Ba2SnBiO6 (Fm-3m), neutral Sn vacancy, 40-atom cell / DFT-HSE06 / density of states within about 0.4 eV of the Fermi level 0.000 states/eV per atom
purple gold (AuAl2), Hf-for-Au substitution (HfAu), 1 in 16 / r2SCAN+SOC (remark: doubtful) / density of states within about 0.4 eV of the Fermi level 0.288 states/eV per atom
tetragonal Al5 Ir1 Rh4 (P4/mmm) / DFT-HSE06 / density of states within about 0.4 eV of the Fermi level 0.203 states/eV per atom
orthorhombic S3 Se1 Sn1 V1 (Ima2) / r2SCAN+rVV10 / density of states within about 0.4 eV of the Fermi level 0.459 states/eV per atom / spin polarisation near the Fermi level 66.85 % / largest spin moment on one atom 1.258 μB
triclinic Ge2 Se3 Sn1 Y6 (P-1), Sb-for-Ge substitution (SbGe), 1 in 6 / vdW-DF3-opt1 / density of states within about 0.4 eV of the Fermi level 0.244 states/eV per atom
orthorhombic B2 C1 Lu1 (Pbam), neutral Lu vacancy (VLu), 32-atom cell / DFT-r2SCAN / density of states within about 0.4 eV of the Fermi level 0.163 states/eV per atom
monoclinic Ru1 Si1 Ta1 (P2_1/m) / DFT-r2SCAN / density of states within about 0.4 eV of the Fermi level 0.583 states/eV per atom
trigonal C2 Ti1 W1 (P31m), Nb-for-Ti substitution (NbTi) (3-fold site), 1 in 9 / DFT (LDA) / density of states within about 0.4 eV of the Fermi level 0.473 states/eV per atom